Calculated properties

α-cristobalite SiO2(101) with 4.9 single silanols per nm², reaction O-InMe(dmp)* + NH3 → O-In(NH2)(dmp)* + CH4 (co-reactant's ligand exchange; following O-H* + InMe2(dmp) → O-InMe(dmp)* + CH4; the grafted In is bonded to one O of the surface; dmp = 3-dimethylaminopropyl), 1.63 nm² cell | HSE06-D3(BJ)//r2SCAN+rVV10 with a ωB97M-V cluster correction (remark: r2SCAN+rVV10 missed its lab check on barriers; a higher saddle may lie on the way) | ΔE‡ relative to the adsorbed reactants: 1.41 eV | E_TS relative to the separated reactants: 0.76 eV
amorphous oxide of Ga and Zn in the atomic ratio 1:1, Zn atom (with a share of the trapped electrons; neighbours O at 1.95, 2.07 and 2.10 Å; nearest metal Ga at 2.43 Å; 1.54 Å from the defect) at an O vacancy (charge 0; the missing O was bonded to 1 Ga and 2 Zn; nearest metals Ga at 1.4 Å, Zn at 1.5 Å, Zn at 1.8 Å, Ga at 3.3 Å and Ga at 3.4 Å) | LAK on r2SCAN geometries (remark: such values missed their lab check; a learned potential made the glass) | ⁶⁷Zn quadrupole coupling constant (C_Q): -24.5 MHz | quadrupolar asymmetry parameter η_Q: 0.57
the product complex of the gas-phase ligand exchange WCl6 + Al(N(CH3)2)3 → W(N(CH3)2)Cl5 + Al(N(CH3)2)2Cl, singlet | r2SCAN-D4//ωB97X-D3(BJ) (remark: not checked against measurements) | relative enthalpy ΔH at 298 K (isolated reactants taken as zero): -168.7 kJ/mol
vacuum-separated ZrO2 (010) slab containing 6 cation planes and constructed from the non-centrosymmetric orthorhombic structure (space group Pca2_1), polar axis c, bare 2×1 supercell (54 Å²), 1 Al_Zr and 1 H_i in the second cation layer | LDA on r2SCAN+rVV10 geometries (remark: not checked against measurements) | E_sol (from α-Al2O3 and H2O, releasing m-ZrO2): -0.464 eV per Al | doping-induced change in the vacuum level difference (dopant-side surface minus opposite surface): -0.15 eV
the aqueous cleavage of the Si-Sb bond of SiF3-SbH2 (a cluster model of antimony-doped silicon) by F⁻, 3 further explicit waters, etchant at 1 mol/L, associative path | r2SCAN-D4/SMD//B3LYP-D4 (remark: this method missed its lab check; the change with temperature is unreliable; rough, as its top isn't a saddle) | per-bond log10 TST rate (rate in s⁻¹) for 1 M etchant at T = 80 °C: 6.6
4H-carborundum in #186, Ga_Si–P_C complex, 4H, q = 0, Cs symmetry | r2SCAN meta-GGA | mean P–Si distance (defect P to 3 Si neighbours): 2.123 Å | total spin moment m_spin: 0 μB
interstitial H in amorphous In2O3 (in cells of 150 atoms), 150-atom sample no. 5 | DD-PBE0 + transition-state theory with r2SCAN prefactors (remark: a learned potential made the glass; the activation energy is too high, to judge by measurements on In-Ga-Zn oxides) | activation energy for defect diffusion (charge +1, 100–400 °C): 1.19 eV | log10 of the pre-exponential factor of the diffusion coefficient in cm²/s, q = +1, from 100 to 400 °C: -0.7
interstitially incorporated O close to where an amorphous Al2O3 film meets bixbyite-phase In2O3(001), 7.5 Å into the bixbyite In2O3 from interface 1, bonded to 1 In + 2 O at charge +2, bonded to 4 In at charge -2 | TASK (remark: one site in one model; the defect moves or rebonds away from this site; its depth differs with its charge; the same calculation in HSE06 missed its lab check) | effective correlation energy U for defect charge q = 0: 1.52 eV | effective correlation energy U for defect charge q = -1: -0.56 eV
bare cubic TaN(100), distorted, C atom (bonded to 3 H and Pt; C-Pt 2.03 Å) of intact adsorbed Pt(MeCp)Me3, coverage 0.65 per nm² | r2SCAN on r2SCAN+rVV10 geometries (remark: the thin slab distorts; the surface is metastable, as it has a lower form; partly dissociated, with a bond stretched by over 18%) | Bader atomic charge q(C) in the electronic ground state: -0.16 e | Bader charge on core-ionised C, counting the hole's positive charge: -1.05 e | extra electrons in the adsorbate's Bader volumes with the core hole relative to the ground state (overestimate of charge transfer): 0.48
monoclinic hafnium dioxide in #14, In_Hf–In_Hf complex, charge 0, atom: O with 1 O at 1.50 Å, 1 In at 2.16 Å and 1 Hf at 2.22 Å, 2.2 Å from the defect | HSE06 ΔSCF on r2SCAN geometries (remark: such values missed their lab check) | O 1s binding energy shift with respect to the corresponding site in the pristine bulk: 2.53 eV | O 1s binding energy minus its site-averaged value in the defect-free lattice: 2.27 eV
zinc-blende GeSi, Zn_i, an ordered alloy, charge +1, spin 1/2, about Td symmetry, nucleus: Zn with 4 Si at 2.50 Å and 6 Ge at 2.83 Å, part of the defect and with the most spin | HSE06 hybrid DFT (remark: the isotropic part lacks core polarization) | smallest-magnitude principal value of the ⁶⁷Zn hyperfine tensor: 798 MHz | middle ⁶⁷Zn A-tensor principal value (ordered by magnitude): 798 MHz | principal component of A(⁶⁷Zn) with the largest absolute value: 798 MHz
SiO2 on Si3N4, added Al atom (bonded to 3 N at 1.75 to 1.81 Å; 1.8 Å into the amorphous Si3N4 from the interface) at a Si dangling bond (backed by three N) with Al in place of the Si (charge 0; 1.8 Å into the amorphous Si3N4 from the interface) in a stack | r2SCAN ΔSCF on HSE06 geometries (remark: atoms' shifts narrowly missed their lab check; one small model of the interface) | Al 2p core-level binding energy referenced to the a-Si3N4 VBM (calibrated against one experimental line): 73.72 eV
reaction SiH3CH3* → CH3* + SiH3* on Ru/Si-terminated CsCl-type RuSi(110) precovered with 6.2 CO per nm², lateral cell area: 0.97 nm² | harmonic transition-state theory on optB88-vdW//rev-vdW-DF2 (remark: the same calculation in rev-vdW-DF2 missed its lab check on clean surfaces' barriers; it may split as it lands; the surface itself rearranges) | decadic logarithm of the forward rate coefficient in s⁻¹ at 200 °C: -3.6 | decadic logarithm of the forward rate coefficient in s⁻¹ at 300 °C: -0.8 | decadic logarithm of the forward rate coefficient in s⁻¹ at 400 °C: 1.1
hydroxylated (0001) surface of hexagonal La2O3 with 10.0 OH groups per nm², surface O atom (bonded to O and 5 La; 3.5 Å below the adsorbate-free surface's top heavy atom) beside reacted XeF2 (split into Xe (with no bond to the surface) and 2 × F (on La)), 0.83 nm⁻² coverage | r2SCAN on r2SCAN+rVV10 geometries (remark: one of several forms of this termination; the surface is metastable, as it has a lower form; other products may be lower) | Bader atomic charge q(O) in the electronic ground state: -0.78 e
AlSc in #221, vacancy-mediated Ti diffusion, Sc sublattice, paired with V_Sc, rich limits at the elemental references or the onset of spontaneous vacancy formation, other compounds not considered | optB86b-vdW on r2SCAN geometries (remark: the same calculation in r2SCAN missed its lab check; the whole cell distorts, so it may depend on the cell's size; diffusion in real samples may be far faster) | activation energy of diffusion with equilibrium vacancies, Sc-rich: 2.71 eV | activation energy of diffusion with equilibrium vacancies, Al-rich: 1.75 eV
free-standing ZrO2 slab (parent phase: tetragonal P42/nmc, orientation: (101), cation layers: 6), hkl for a 3.6 × 3.6 × 5.2 Å cell, adsorbate-free, 2 Zr → Ga substitution + 1 O vacancy per 45 Å² cell, Ga in cation layer 2 (surface = 1) | LDA on r2SCAN+rVV10 geometries (remark: the same calculation in r2SCAN+rVV10 missed its lab check; the doped film is only metastable with the dopants in the middle) | Ga dopant segregation energy referenced to the mid-film position, negative for favorable segregation: -0.280 eV per Ga
amorphous In-Ga-Zn oxide (In:Ga:Zn = 3:1:1), O atom (neighbours Ga at 1.85 Å (which has 5 O), Zn at 2.06 Å (5 O), In at 2.11 Å (4 O), In at 2.20 Å (6 O); 3.53 Å from the defect) at an O vacancy holding one H (charge 0; as H on metal; the missing O was bonded to 3 In; nearest metals In at 2.0 Å, In at 2.1 Å, In at 2.1 Å, Ga at 3.5 Å and In at 3.8 Å) | LAK on r2SCAN geometries (remark: a learned potential made the glass; it may ionize in a larger cell; this form is never the stable one in HSE06) | spin-up minus spin-down s-electron count in the atomic PAW sphere: 0.011 electrons | p-projected spin density integrated over the atomic PAW sphere: 0.080 electrons
NbSi2 in P6222, interstitial W | optB86b-vdW on r2SCAN geometries (remark: not checked against measurements) | E_sol(W) vs. bulk W: 4.98 eV
amorphous oxide of In and Zn in the atomic ratio 2:1, O atom (bonded to 2 In and 1 Zn at 1.94 to 2.04 Å), defect-free quenched configuration #8 | r2SCAN meta-GGA (remark: such values missed their lab check; a learned potential made the glass) | nuclear quadrupole coupling constant C_Q of ¹⁷O: 5.43 MHz | quadrupolar asymmetry parameter η_Q: 0.41
amorphous-phase CaMgSi2O6, reaction Ca-O + NH3 → Ca-NH2 + H-O of one molecule with one Ca-O bond, one 2.31 Å Ca–O bond picked for a low transition state and a low product, attacked Ca bonded to 6 O, leaving O bonded to 1 Si and 2 Ca at 108° and 132° to the bond | transition-state theory on r2SCAN+rVV10 (remark: not checked against measurements; a learned potential made the glass; other bonds change too; may be several orders of magnitude too high; the search is unsure in glasses with a metal; includes the molecule's move from another atom, where it may react more easily; the attacked bond doesn't fully break; no tunnelling or back reaction) | log10 rate coefficient (s⁻¹, molecule already at the bond, 25 °C): -3.9
bare GaN(10-10), C atom (in C5HF6O2; bonded to O and 2 C, and to N of the surface) of reacted hexafluoroacetylacetone (enol) (split into C5HF6O2 (on Ga and N) and H (on N)), coverage 1.01 per nm² | PBEsol ΔSCF on r2SCAN+rVV10 geometries (remark: its lab check passed, but had no case like this; other products may be lower) | C 1s binding energy (referenced to the vacuum level of the adsorbate-free surface, calibrated to one measured line): 292.61 eV
aqueous H2O2 oxidation of the Si-H bond of SiH2(NH2)-H, a model cluster for H-rich nitride or polysilazane, 3 extra explicit H2O, [etchant] = 1 M, multistep oxidation pathway | DLPNO-CCSD(T)/CBS//B3LYP-D4 plus ωB97M-V/SMD solvation (remark: this method missed its lab check) | ΔG of the reactant complex vs. separated reactants (25 °C): 22.1 kJ/mol | Gibbs free energy of the intermediate (adduct) relative to the separated reactants at 25 °C: -17.0 kJ/mol | free energy of the second transition state (formation of the H-O bond with cleavage of the Si-H and O-O bonds) with respect to the isolated reactants at 25 °C: 65.4 kJ/mol | relative free energy of the product complex (PC) at 25 °C, with the sum of the isolated reactants set to zero: -457.1 kJ/mol
bare Cu2O(111), surface Cu atom (bonded to H and O; 1.1 Å below the adsorbate-free surface's top heavy atom; one of 3 alike) beside reacted trisilylamine (split into H8NSi3 (on Cu and O) and H (on Cu)), coverage 0.81 per nm² | HSE06 ΔSCF on r2SCAN+rVV10 geometries (remark: its lab check passed, but had no case like this; another termination may be more stable; the surface is metastable, as it has a lower form; other products may be lower; less sure for a transition metal in a compound) | ΔBE(Cu 2p3/2) vs. the substrate peak: 0.67 eV
As_Se in free-standing monolayer 1T-SnSe2 | HSE06 hybrid DFT (remark: such sites, shapes and spins missed their lab check) | total spin magnetisation (q = +2): 1 μB | distance from As to the nearest Se atom, charge state q = +2: 2.37 Å | Q_B(As) at q = +2: 0.11 e | total spin magnetisation (q = +1): 0.0 μB | distance from As to the nearest Se atom, charge state q = +1: 2.38 Å | Q_B(As) at q = +1: 0.02 e